Within r²SCAN+rVV10, the reaction O-SbCl2* + Te(SiMe3)2 → O-SbCl(Te(SiMe3))* + SiMe3Cl (ligand swap with a co-reactant; following O-H* + SbCl3 → O-SbCl2* + HCl; the grafted Sb is bonded to one O of the surface) on α-cristobalite SiO2(101) with 4.9 single silanols per nm² (1.63 nm² cell) (remark: not checked against measurements) is found to have a reactant adsorption energy (negative if bound) of -1.01 eV, a ΔE_rxn from the separated reactants to the separated products of -0.44 eV, an E(separated products, best site found) − E(separated reactants) of -0.79 eV, a ΔE_rxn from the separated reactants to the adsorbed products, prior to desorption of -1.17 eV and a ΔE_des of the gaseous product of 0.74 eV.